{"compound": "hcp Ru", "space_group": "P63/mmc", "system": "+3% uniaxial strain along [0001], other dimensions held", "method": "DFT-r2SCAN", "electronic DOS in a window of about ±0.2 eV centered on the Fermi energy [states/eV per atom]": 0.821, "avg. Fermi velocity vF [10⁵ m/s]": 6.508, "axial stress under uniaxial loading (tensile positive) [GPa]": 18.75}
{"compound": "L12 VRh3", "system": "-1.5% uniaxial strain along [111]", "method": "OFR2", "electronic DOS in a window of about ±0.2 eV centered on the Fermi energy [states/eV per atom]": 0.569, "avg. Fermi velocity vF [10⁵ m/s]": 4.983, "energy relative to the unstrained structure [meV atom⁻¹]": 5.027, "axial stress under uniaxial loading (tensile positive) [GPa]": -8.057}